Calculated properties

Q: What does DFT (r2SCAN) give for In7HgP4As4 [P1] (close pair)?
A: The cell parameter a is 8.419 Å, the lattice constant b is 8.457 Å, the lattice constant c is 12.86 Å and the closest separation of the Hg atom pair is 3.974 Å.

Task: estimate the r2SCAN+D3(BJ) result for a free-standing 2D crystal of trigonal nickel diselenide (NiSe2) [P-3m1] (1-layer slab).
Answer: mean nearest-neighbour distance 2.370 Å, out-of-plane distance between the outermost atoms 2.514 Å and cell parameter a 3.480 Å